Simulation summary

| Crystal | Case | Functional | Remark | Solute contribution to the specific grain boundary resistance [fΩ m²] | RA product [fΩ m²] | Average electron reflection coefficient [%] | Landauer G/A [×10¹⁵ S/m²] |
|---|---|---|---|---|---|---|---|
| Ni substituting for Ru at the Σ3 (111)[1-10] symmetric tilt grain boundary in CsCl-type RuAl | 3.24 solute atoms per nm² | LAK + Landauer transport | the same calculation in r2SCAN missed its lab check on pure metals' clean boundaries; the solute hardly binds there; the solute's site lies off the boundary plane; may not be converged | -0.27 | 1.26 | 63.6 | 0.5060 |